YScAsTe (space group R3m) by SevenNet-0 (machine-learned potential) => bulk modulus 63 GPa
ZrBrCl (space group P21/m) by PET-OMat-S+D3(BJ) (machine-learned potential) => bulk modulus 36 GPa
BeZn₂SeTe₂ (space group P3m1, No. 156) by DFT-PBEsol => bulk modulus 57 GPa
BaAu₂SiS₂Se₂ (space group P2₁2₁2, No. 18) by MACE-MPA-0 (machine-learned potential) => bulk modulus 16 GPa
EuAuZn₂Ge (space group Fmm2, No. 42) by DFT-r2SCAN => bulk modulus 79 GPa
Pd₅Zn (space group C2/m, No. 12) by MACE-MPA-0 (machine-learned potential) => bulk modulus 148 GPa
ZrIrP (space group P6̄2m, No. 189) by PET-MAD-S 1.6 (machine-learned potential) => bulk modulus 195 GPa
Sc₄C₂F (space group R3̄m, No. 166) by SevenNet-l3i5 (machine-learned potential) => bulk modulus 98 GPa